Calculated properties

DFT-HSE06 gives a regular O atom (as a self-trapping site) near the interface of amorphous HfO2 on amorphous SiO2 (0.6 Å into the amorphous HfO2 from interface 2, at a site bonded to 1 Hf + 1 Si, Fermi level at the VBM of amorphous HfO2) (remark: one site in one model; not checked against measurements) a formation energy from the neutral site as built (charge +1) of -0.21 eV and a formation energy from the neutral site as built (charge 0) of 0.00 eV.